{"formula": "YB2C2", "sg": "P4/mbm", "xc": "r²SCAN", "mass density [g/cc]": 4.39, "energy above the lowest-energy combination of other phases [meV atom⁻¹]": -48, "cohesive energy per atom [eV/atom]": 6.88, "N(E_F) [per eV per atom]": 0.18}
{"formula": "anatase-type SnO2", "sg": "I41/amd", "xc": "r²SCAN", "mass density [g/cc]": 6.13, "cohesive energy per atom [eV/atom]": 4.76, "experiment": "SnO2 (phase not stated): density 6950 kg/m³, or 6.95 g/cm³ (tetragonal); SnO2 (rutile, P42/mnm): cohesive energy 330 kcal/mol, or 4.77 eV per atom"}
{"formula": "Na5O2", "sg": "R-3m", "xc": "r²SCAN+rVV10", "mass density [g/cc]": 1.94, "energy above the lowest-energy combination of other phases [meV atom⁻¹]": 103, "cohesive energy per atom [eV/atom]": 2.71, "N(E_F) [per eV per atom]": 0.10}
{"formula": "Ca5Ti2As6", "sg": "Pbam", "xc": "r²SCAN", "mass density [g/cc]": 3.82, "energy above the lowest-energy combination of other phases [meV atom⁻¹]": 26, "cohesive energy per atom [eV/atom]": 4.10}
{"formula": "TlAsO3", "sg": "R-3", "xc": "r²SCAN+rVV10", "mass density [g/cc]": 6.99, "energy above the lowest-energy combination of other phases [meV atom⁻¹]": -28, "cohesive energy per atom [eV/atom]": 4.08}
{"formula": "MoMn2B", "sg": "Cmcm", "xc": "r²SCAN", "mass density [g/cc]": 8.07, "energy above the lowest-energy combination of other phases [meV atom⁻¹]": 98, "cohesive energy per atom [eV/atom]": 4.78, "N(E_F) [per eV per atom]": 0.74}
{"formula": "Rb2TlI3", "sg": "P-3m1", "xc": "r²SCAN", "mass density [g/cc]": 4.33, "energy above the lowest-energy combination of other phases [meV atom⁻¹]": 4, "cohesive energy per atom [eV/atom]": 2.62}
{"formula": "RaMgCl4", "sg": "I41/a", "xc": "r²SCAN+rVV10", "mass density [g/cc]": 3.65, "energy above the lowest-energy combination of other phases [meV atom⁻¹]": 43, "cohesive energy per atom [eV/atom]": 4.01}
{"formula": "HgAl2Te4", "sg": "I-4", "xc": "r²SCAN+rVV10", "mass density [g/cc]": 5.65, "energy above the lowest-energy combination of other phases [meV atom⁻¹]": -28, "cohesive energy per atom [eV/atom]": 3.06, "experiment": "density 5.81 g/cm³ (defect chalcopyrite, structure assignment uncertain)"}
{"formula": "GaF3", "sg": "Pm-3m", "xc": "r²SCAN", "mass density [g/cc]": 3.96, "energy above the lowest-energy combination of other phases [meV atom⁻¹]": 29, "cohesive energy per atom [eV/atom]": 4.24, "experiment": "GaF3 (R-3c): density 4.47 g/cm³ (298 K), cohesive energy 4.35 eV per atom (heats of formation)"}
{"formula": "ordered Cs0.5Rb0.5Cl", "sg": "Pmma", "xc": "r²SCAN+rVV10", "mass density [g/cc]": 3.77, "energy above the lowest-energy combination of other phases [meV atom⁻¹]": 7, "cohesive energy per atom [eV/atom]": 3.36}
{"formula": "Pd3CuH2", "sg": "P-4m2", "xc": "r²SCAN", "mass density [g/cc]": 10.06, "energy above the lowest-energy combination of other phases [meV atom⁻¹]": 0, "cohesive energy per atom [eV/atom]": 3.59, "N(E_F) [per eV per atom]": 0.24}
{"formula": "MoP2 (molybdenum diphosphide)", "sg": "C2/m", "xc": "r²SCAN+rVV10", "mass density [g/cc]": 6.01, "energy above the lowest-energy combination of other phases [meV atom⁻¹]": 34, "cohesive energy per atom [eV/atom]": 4.91, "N(E_F) [per eV per atom]": 0.21}
{"formula": "Ba2Cd2BiSb3", "sg": "P-4m2", "xc": "r²SCAN+rVV10", "mass density [g/cc]": 6.90, "cohesive energy per atom [eV/atom]": 3.01, "N(E_F) [per eV per atom]": 0.094}
{"formula": "Pt3Se2I2", "sg": "R3m", "xc": "GGA-PBE", "mass density [g/cc]": 5.35, "energy above the lowest-energy combination of other phases [meV atom⁻¹]": 126, "cohesive energy per atom [eV/atom]": 3.63}
{"formula": "CdInGaTe4", "sg": "I-4", "xc": "r²SCAN+rVV10", "mass density [g/cc]": 5.75, "energy above the lowest-energy combination of other phases [meV atom⁻¹]": 7, "cohesive energy per atom [eV/atom]": 2.88}